DFT results

monoclinic ZrO2 [P21/c], Sn on Zr's site, charge -1, spin 1/2, about C1 symmetry, nucleus: O with 2 Zr at 2.03 to 2.12 Å and 1 Sn at 2.10 Å, 2.1 Å from the atom with the most spin
functional: PBEsol on HSE06 geometries
remark: this charge is never the stable one
¹⁷O hyperfine coupling (A$_{xx}$ + A$_{yy}$ + A$_{zz}$)/3: -63.6 MHz
anisotropic ¹⁷O hyperfine coupling constant b (A∥ = a + 2b): -8.54 MHz
¹⁷O C$_Q$: -2.87 MHz
∫(ρ↑ − ρ↓) dV over the atom's Voronoi cell: 0.063 electrons